DFT results

## (101)-oriented α-cristobalite SiO2 with surface concentrations of 2.4 × 10¹⁴ OSi(CH3)3/cm² and 2.4 × 10¹⁴ OH/cm², C atom (in a molecule with no bond to the surface; bonded to 3 H and C) of intact adsorbed butanal, surface coverage 0.61 nm⁻²
HSE06 ΔSCF on r2SCAN+rVV10 geometries results
remark: its lab check passed, but had no case like this; one of several forms of this termination; at best metastable, as a reacted form is lower
C 1s BE (vs. E_vac of the adsorbate-free surface, one-point calibration to experiment): 290.14 eV

## hydroxyl-terminated hexagonal La2O3(0001) with a surface OH density of 10.0 nm⁻², C atom (in C4H13HfN2O; bonded to 3 H and N; one of 4 alike) of the adsorbed product of the step O-Hf(NMe2)3* + H2O → O-Hf(NMe2)2(OH)* + HNMe2 (earlier: Hf(NMe2)4 binds at O-H and loses NMe2 as HNMe2), surface coverage 0.83 nm⁻²
HSE06 ΔSCF on r2SCAN+rVV10 geometries results
remark: its lab check passed, but had no case like this; one of several forms of this termination; the surface is metastable, as it has a lower form; the product may have lower forms; a little less sure, as it converged slowly
C 1s BE (vs. E_vac of the adsorbate-free surface, one-point calibration to experiment): 288.99 eV

## bare W(110), C atom (in C4H10AlO; bonded to H, O and 2 C) of the adsorbed product of the step AlMe2(OiPr) → AlMe(OiPr)* + Me*, coverage 0.88 per nm²
r2SCAN ΔSCF on r2SCAN+rVV10 geometries results
remark: its lab check passed, but had no case like this; the product may have lower forms
EB(C 1s) (EF = 0, calibrated to one experimental line): 286.30 eV

## clean m-HfO2(001), C atom (bonded to 3 H and Si, and to Hf of the surface) of intact adsorbed SiMe4, surface coverage 0.95 nm⁻²
r2SCAN ΔSCF on r2SCAN+rVV10 geometries results
remark: its lab check passed, but had no case like this; the surface is metastable, as it has a lower form
C 1s BE (vs. E_vac of the adsorbate-free surface, one-point calibration to experiment): 289.59 eV

## clean m-ZrO2(-111), C atom (bonded to H, O and 2 C) of intact adsorbed AlMe2(OiPr), surface coverage 0.75 nm⁻²
HSE06 ΔSCF on r2SCAN+rVV10 geometries results
remark: its lab check passed, but had no case like this
C 1s BE (vs. E_vac of the adsorbate-free surface, one-point calibration to experiment): 291.64 eV

## TiN(111), with a full layer of NH in the places of the next N, C atom (in C5H5Mg; bonded to H, 2 C and Mg; one of 5 alike) of the adsorbed product of the step N-H* + MgCp2 → N-Mg(C5H5)* + CpH, coverage 1.08 per nm²
r2SCAN ΔSCF on r2SCAN+rVV10 geometries results
remark: its lab check passed, but had no case like this; an idealized termination; the product may have lower forms; the hole is probably overscreened in this small cell
EB(C 1s) (EF = 0, calibrated to one experimental line): 285.13 eV

## Si(100)-(2×1), with one OH and one H on each dimer, and every OH on the same side of the row, C atom (in a molecule with no bond to the surface; bonded to H and 2 N; C-N 1.32 to 1.35 Å) of intact adsorbed 1,2,4-triazole, coverage 0.85 per nm²
HSE06 ΔSCF on r2SCAN+rVV10 geometries results
remark: the surface is metastable, as it has a lower form
C 1s BE (vs. E_vac of the adsorbate-free surface, one-point calibration to experiment): 291.12 eV

## clean (010) surface of β-Ga2O3, C atom (in C4H10Ga; bonded to 3 H and C; 3.0 Å above the adsorbate-free surface's top heavy atom) of reacted GaEt3 (split into C4H10Ga (on O) and C2H5 (on Ga)), surface coverage 0.73 nm⁻²
r2SCAN ΔSCF on r2SCAN+rVV10 geometries results
remark: its lab check passed, but had no case like this; the surface is metastable, as it has a lower form; other products may be lower
C 1s BE (vs. E_vac of the adsorbate-free surface, one-point calibration to experiment): 290.74 eV

## surface-hydroxylated (0001) α-Al2O3 (areal density of bridging OH = 15.3 nm⁻²), C atom (in a molecule with no bond to the surface; bonded to 3 H and C; one of 3 alike) of intact adsorbed dicobalt hexacarbonyl tert-butylacetylene, surface coverage 0.73 nm⁻²
HSE06 ΔSCF on r2SCAN+rVV10 geometries results
remark: its lab check passed, but had no case like this
C 1s BE (vs. E_vac of the adsorbate-free surface, one-point calibration to experiment): 289.46 eV

## pristine copper (110) substrate, C atom (in C2H5Zn; bonded to 3 H and C) of the adsorbed product of the step ZnEt2 → ZnEt* + Et*, surface coverage 0.93 nm⁻²
RPBE ΔSCF on r2SCAN+rVV10 geometries results
remark: its lab check passed, but had no case like this; the product may have lower forms
EB(C 1s) (EF = 0, calibrated to one experimental line): 284.34 eV

## pristine molybdenum (110) substrate, C atom (bonded to 3 H and C; one of 3 alike) of intact adsorbed (3-aminopropyl)triethoxysilane, surface coverage 0.65 nm⁻²
RPBE ΔSCF on r2SCAN+rVV10 geometries results
remark: its lab check passed, but had no case like this; the hole is probably overscreened in this small cell
EB(C 1s) (EF = 0, calibrated to one experimental line): 285.67 eV

## hydroxylated anatase TiO2(001), with 4.7 terminal OH per nm², C atom (in C7H20NSi, which has no bond to the surface; bonded to 2 H, N and C; one of 2 alike) of reacted SiMe3(NEt2) (turned into C7H20NSi (with H from the slab, with no bond to the surface)), coverage 0.78 per nm²
HSE06 ΔSCF on r2SCAN+rVV10 geometries results
remark: its lab check passed, but had no case like this; the real surface's full reconstruction is left out; other products may be lower
C 1s BE (vs. E_vac of the adsorbate-free surface, one-point calibration to experiment): 292.30 eV

## Ir(111), with a quarter layer of O in fcc hollows (2×2), C atom (in C7H9; bonded to H and 2 C; C-C 1.39 to 1.40 Å) of the adsorbed product of the step Ru(EtCp)2 → Ru(EtCp)* + EtCp*, coverage 0.98 per nm²
PBEsol ΔSCF on r2SCAN+rVV10 geometries results
remark: its lab check passed, but had no case like this; the product may have lower forms
EB(C 1s) (EF = 0, calibrated to one experimental line): 283.83 eV

## hydroxylated wurtzite ZnO(0001), with 5.6 bridging OH per nm², C atom (in C7H19N2Sn; bonded to 3 H and C; one of 2 alike) of the adsorbed product of the step O-H* + Sn(iPr)(NMe2)3 → O-Sn(iPr)(NMe2)2* + HNMe2, coverage 0.92 per nm²
PBEsol ΔSCF on r2SCAN+rVV10 geometries results
remark: its lab check passed, but had no case like this; the slab has an unscreened polarization field; the slab's own field lowers the top's lines by roughly 0.2 eV against the substrate's; the product may have lower forms
C 1s BE (vs. E_vac of the adsorbate-free surface, one-point calibration to experiment): 288.87 eV

## pristine ruthenium (0001) substrate, C atom (bonded to 4 C; C-C 1.52 to 1.55 Å) of intact adsorbed 2,2,6,6-tetramethyl-3,5-heptanedione (enol), surface coverage 0.63 nm⁻²
r2SCAN ΔSCF on r2SCAN+rVV10 geometries results
remark: its lab check passed, but had no case like this
EB(C 1s) (EF = 0, calibrated to one experimental line): 284.87 eV

## (0001) surface of β-Si3N4 with 6.0 F/nm² and 6.0 NH/nm², C atom (bonded to 3 H and C; 1.6 Å above the adsorbate-free surface's top heavy atom) of intact adsorbed AlEt3, surface coverage 0.67 nm⁻²
HSE06 ΔSCF on r2SCAN+rVV10 geometries results
remark: its lab check passed, but had no case like this; at best metastable, as a reacted form is lower
C 1s BE (vs. E_vac of the adsorbate-free surface, one-point calibration to experiment): 289.37 eV

## clean GaN(10-10) surface, C atom (in C8H13Pt; bonded to H, 2 C and Pt; one of 2 alike) of reacted Pt(MeCp)Me3 (split into C8H13Pt (on Ga and N) and CH3 (on Ga)), surface coverage 1.01 nm⁻²
HSE06 ΔSCF on r2SCAN+rVV10 geometries results
remark: its lab check passed, but had no case like this; other products may be lower
C 1s BE (vs. E_vac of the adsorbate-free surface, one-point calibration to experiment): 289.84 eV

## pristine cobalt (0001) substrate, C atom (bonded to H and 2 C, and to 2 Co of the surface; one of 2 alike) of intact adsorbed thiophene, surface coverage 1.19 nm⁻²
r2SCAN ΔSCF on r2SCAN+rVV10 geometries results
remark: its lab check passed, but had no case like this; at best metastable, as a reacted form is lower
EB(C 1s) (EF = 0, calibrated to one experimental line): 284.60 eV

## clean Cu2O(111) surface, C atom (in CH3; bonded to 3 H, and to O of the surface) of reacted AlMe2(OiPr) (split into C4H10AlO (on Cu and O) and CH3 (on O)), surface coverage 0.81 nm⁻²
PBEsol ΔSCF on r2SCAN+rVV10 geometries results
remark: its lab check passed, but had no case like this; another termination may be more stable; the surface is metastable, as it has a lower form; includes a rearrangement of the slab; other products may be lower; less sure, as electrons probably drifted into a level that the hole pulls down
C 1s BE (vs. E_vac of the adsorbate-free surface, one-point calibration to experiment): 291.33 eV

## bare Pt(111), C atom (in CH3; bonded to 3 H, and to Pt of the surface; one of 2 alike) of reacted InMe3 (split into CH3In (on Pt) and 2 × CH3 (on Pt)), coverage 0.94 per nm²
r2SCAN ΔSCF on r2SCAN+rVV10 geometries results
remark: its lab check passed, but had no case like this; other products may be lower
EB(C 1s) (EF = 0, calibrated to one experimental line): 283.02 eV

## pristine tantalum (110) substrate, C atom (bonded to 2 H, C and S) of intact adsorbed EtSH, surface coverage 0.81 nm⁻²
RPBE ΔSCF on r2SCAN+rVV10 geometries results
remark: its lab check passed, but had no case like this; at best metastable, as a reacted form is lower
EB(C 1s) (EF = 0, calibrated to one experimental line): 284.90 eV

## bare Ge(100) slab with p(2×2) dimer buckling, C atom (bonded to 3 H and C) of intact adsorbed BuSH, surface coverage 0.78 nm⁻²
PBEsol ΔSCF on r2SCAN+rVV10 geometries results
remark: its lab check passed, but had no case like this
C 1s BE (vs. E_vac of the adsorbate-free surface, one-point calibration to experiment): 289.54 eV

## amorphous Si2N2O slab with 1.7 NH2/nm², 3.4 OH/nm² and 3.4 NH/nm² on its surface, C atom (bonded to 3 H and Al; one of 3 alike) of intact adsorbed AlMe3, surface coverage 0.85 nm⁻²
HSE06 ΔSCF on r2SCAN+rVV10 geometries results
remark: its lab check passed, but had no case like this; one small patch, and a learned potential made the glass; the surface is metastable, as it has a lower form
C 1s BE (vs. E_vac of the adsorbate-free surface, one-point calibration to experiment): 287.89 eV

## clean AlN(10-10) surface, C atom (in C2H5; bonded to 3 H and C) of reacted GaEt3 (split into C4H10Ga (on Al and N) and C2H5 (on Al)), surface coverage 1.08 nm⁻²
r2SCAN ΔSCF on r2SCAN+rVV10 geometries results
remark: its lab check passed, but had no case like this; other products may be lower
C 1s BE (vs. E_vac of the adsorbate-free surface, one-point calibration to experiment): 289.32 eV